An ordered monolayer of the carboxylic acid C11H5F17O2 (R-COOH → RCOO* + ½ H2, R = 1H,1H,2H,2H-perfluorodecyl) on clean Cu(100) single-crystal surface (packing density 2.25 molecules/nm², 1 per supercell) was studied in optB88-vdW on rev-vdW-DF2 geometries (remark: not checked against measurements; noisy by about 0.05 eV), where its work function of the uncoated surface equals 4.85 eV.